First-principles data

With r²SCAN, we obtain for SrZnGa (P-6m2, #187) a nearest neighbours (Zn–Ga) of 2.61 Å and a nearest neighbours (Sr–Zn) of 3.36 Å. With r2SCAN+rVV10, we obtain for ordered Cd0.25Zn0.75Se (Amm2, #38) an electron mass (along a) of 0.12 m_e, an electron mass (along b) of 0.13 m_e and an electron mass (along c) of 0.13 m_e. Calculations on MnIn2TiO6 (R3) with r2SCAN+U yield an effective density of valence states at 300 K of 6.8e+19 per cm³, a distance to the next valence band of its spin of 0.00 eV and a distance to the valence top of the other spin of 1.67 eV. With r²SCAN, we obtain for LaBTeO5 (Pbca) a quadrupole coupling size (B) of 2.56 MHz, a highest NQR line (B) of 1.31 MHz, a field gradient Vzz (Te) of -53.8 ×10²¹ V/m² and a field gradient's asymmetry (Te) of 0.53. Calculations on C18H26N4O12Zn (P-1, #2) with r2SCAN+rVV10 yield an elastic constant (C11) of 47.4 GPa, an elastic constant (C12) of 24.4 GPa, an elastic constant (C13) of 24.0 GPa, an elastic constant (C22) of 27.5 GPa, an elastic constant (C23) of 21.4 GPa and an elastic constant (C33) of 48.0 GPa. With r²SCAN, we obtain for BaIr2Ga2B (P4/mmm, #123) an energy of formation of -0.5 eV/atom. With r²SCAN, we obtain for SrCu4Si (Cmmm, #65) an interband ε2 (3 eV) of 8.2 and an interband ε2 (5 eV) of 5.4. With r2SCAN+U+rVV10, we obtain for BaMnCl4 (I41/amd) a field gradient Vzz (Ba) of 0.36 ×10²¹ V/m², a field gradient's asymmetry (Ba) of 0.00, a quadrupole coupling size (Ba) of 2.06 MHz, a highest NQR line (Ba) of 1.03 MHz, a field gradient Vzz (Mn) of -2.60 ×10²¹ V/m² and a field gradient's asymmetry (Mn) of 0.00. With HSE06, we obtain for RaAmTa2O7 (Immm, #71) a calculated band gap of 0.0 eV. With r²SCAN, we obtain for Y3Pt2AgIn3 (P-62m, #189) a bulk modulus of 98 GPa. Calculations on Y2AgAu6 (C2/m, #12) with r²SCAN yield a mean Bader charge (Y) of 1.82 e, a mean Bader charge (Ag) of 0.14 e and a mean Bader charge (Au) of -0.63 e. With r²SCAN, we obtain for YScPt4Ga2 (P-6m2) a shear modulus of 47.8 GPa, a Young's modulus of 130 GPa, a Poisson ratio of 0.36, a density of 12.2 g/cm³, a hydrostatic bulk modulus of 150 GPa and a universal anisotropy index of 0.13.